We ran r2SCAN+rVV10 on tetragonal Ga₂AsP (100) [zincblende (110)] covered by tetragonal Bi₂O₂Se (103) and found that its interface separation energy is 0.82 J/m², its shortest nearest-neighbor distance across the interface is 1.65 Å and its interface dipole potential step ΔV is -0.71 eV.
We ran r2SCAN+rVV10 on Sn (100) deposited on ZrO₂ (210) (polar orthorhombic hafnia structure) (remark: this method failed a lab check: a work of adhesion's change between two substrates) and found that its work of interfacial separation per unit area is 0.72 J/m², its work of adhesion (capped at twice the metal surface energy) is 0.72 J/m² and its Young's contact angle is 78 °.
When Nb (110) deposited on HfO₂ (111) (baddeleyite structure) is calculated with r2SCAN+rVV10 (remark: this method failed a lab check: a work of adhesion's change between two substrates), the work of interfacial separation per unit area is 2.09 J/m², the work of adhesion (capped at twice the metal surface energy) is 2.09 J/m² and the Young's contact angle is 99 °.
We ran r2SCAN+rVV10 on NaCl-type ThGe (100) covered by tetragonal TiAlN₂ (001) [rock salt (100)] and found that its interface separation energy is 1.85 J/m², its shortest nearest-neighbor distance across the interface is 2.54 Å and its contact potential difference (CPD) is -2.08 eV.
When rhombohedral Sb₂TeSe₂ (0001) covered by monoclinic Ta₂Te₃ (201̄) is calculated with r2SCAN+rVV10 (remark: this method failed a lab check: work of separation), the interface separation energy is 0.27 J/m².
We ran r2SCAN+rVV10 on Cmcm FeAl6(001) on P-1 In4Sn3O12(001) (remark: this method failed a lab check: work of separation) and found that its interface separation energy is 3.09 J/m².
When I4/mmm Ca4As2O(001) on C2/m MgV2O6(001) is calculated with r2SCAN+rVV10, the interface separation energy is 1.15 J/m², the shortest nearest-neighbor distance across the interface is 2.18 Å and the interface dipole potential step ΔV is -0.80 eV.
When orthorhombic MgSiN₂ (100) covered by trigonal MgAl₂C₂ (101̄1) is calculated with r2SCAN+rVV10, the interface separation energy is 1.61 J/m², the shortest nearest-neighbor distance across the interface is 1.92 Å and the interface dipole potential step ΔV is -0.74 eV.
When cubic NaBr (100) covered by hexagonal Cr₂AlC (101̄0) is calculated with r2SCAN+rVV10 (remark: this method failed a lab check: work of separation), the interface separation energy is 0.29 J/m².
We ran r2SCAN+rVV10 on P-31m Ta2N(10-10) on P42/nmc Zn3P2(001) (remark: this method failed a lab check: work of separation) and found that its interface separation energy is 2.23 J/m².
We ran r2SCAN+rVV10 on Pmmn Cu3Al(100) on P42/mnm IrO2(100) and found that its interface separation energy is 3.41 J/m², its shortest nearest-neighbor distance across the interface is 1.72 Å and its contact potential difference (CPD) is -1.28 eV.
We ran r2SCAN+rVV10 on monoclinic As₂Te₃ (100) covered by InSe (0001) [P6̄m2] and found that its interface separation energy is 0.18 J/m², its shortest nearest-neighbor distance across the interface is 3.55 Å and its interface dipole potential step ΔV is 0.05 eV.
We ran r2SCAN+rVV10 on tetragonal MgH₂ (110) covered by tetragonal PdSe (110) and found that its interface separation energy is 0.51 J/m², its shortest nearest-neighbor distance across the interface is 1.48 Å and its interface dipole potential step ΔV is 0.31 eV.
We ran r2SCAN+rVV10 on cubic CdS (110) covered by cubic Lu₂Ti₂O₇ (110) and found that its interface separation energy is 0.55 J/m², its shortest nearest-neighbor distance across the interface is 2.17 Å and its interface dipole potential step ΔV is -0.64 eV.
When cubic GaP (110) covered by cubic LaAlO₃ (110) is calculated with r2SCAN+rVV10, the interface separation energy is 1.62 J/m², the shortest nearest-neighbor distance across the interface is 1.96 Å and the interface dipole potential step ΔV is -1.86 eV.
When Ti (0001) deposited on TiO₂ (101) (anatase structure) is calculated with r2SCAN+rVV10 (remark: this method failed its lab check), the work of interfacial separation per unit area is 3.22 J/m², the work of adhesion (capped at twice the metal surface energy) is 3.22 J/m² and the Young's contact angle is 70 °.
We ran r2SCAN+rVV10 on α-BiTaO₄ (010) covered by tetragonal NiSi₃P₄ (101) and found that its interface separation energy is 1.30 J/m², its shortest nearest-neighbor distance across the interface is 1.61 Å and its interface dipole potential step ΔV is 1.87 eV.
When I4/mmm WSi2(001) on I41/a NbO2(101) is calculated with r2SCAN+rVV10 (remark: this method failed a lab check: work of separation), the interface separation energy is 2.18 J/m².
When Ni (111) deposited on WC-ended W₂C (110) (ζ-Fe2N type) is calculated with r2SCAN+rVV10 (remark: this method failed its lab check), the work of interfacial separation per unit area is 4.26 J/m², the work of adhesion (capped at twice the metal surface energy) is 4.26 J/m² and the Young's contact angle is 44 °.
When P63/mmc NiAs(10-10) on Pmc21 AlGaN2(100) [wurtzite (11-20)] is calculated with r2SCAN+rVV10 (remark: this method failed a lab check: work of separation), the interface separation energy is 1.07 J/m².
When fluorite CaF₂ (111) covered by monoclinic CoGe (001) is calculated with r2SCAN+rVV10 (remark: this method failed a lab check: work of separation), the interface separation energy is 0.80 J/m².
We ran r2SCAN+rVV10 on tetragonal ZnF₂ (101) covered by monoclinic Ga₂O₃ (100) and found that its interface separation energy is 0.90 J/m², its shortest nearest-neighbor distance across the interface is 1.93 Å and its interface dipole potential step ΔV is -0.19 eV.
We ran r2SCAN+rVV10 on rhombohedral BaTiO₃ (112̄0) covered by antiperovskite Na₃OCl (110) and found that its interface separation energy is 0.58 J/m², its shortest nearest-neighbor distance across the interface is 2.32 Å and its interface dipole potential step ΔV is -0.55 eV.
We ran r2SCAN+rVV10 on rhombohedral Ga₇Te₁₀ (011̄2) covered by cubic GaAs (110) and found that its interface separation energy is 0.49 J/m², its shortest nearest-neighbor distance across the interface is 2.39 Å and its interface dipole potential step ΔV is -0.21 eV.